With DFT-PBE, we obtain for α-LiFeO2-type lithium indium oxide a conduction-band effective mass of 0.29 m_0. With revTPSS, we obtain for Al2GaN3 (I4/mmm) (ε_[100] = +2%, uniaxial) (remark: doubtful) a conduction-band effective mass of 0.36 m_0. With DFT-PBEsol, we obtain for AlB2N3 (I-4m2) ((001) plane strained biaxially by -1.6%) a conduction-band effective mass of 0.43 m_0. With DFT-PBEsol, we obtain for STeZn2 (P-4m2) ((001) plane strained biaxially by +3.6%) a conduction-band effective mass of 0.11 m_0.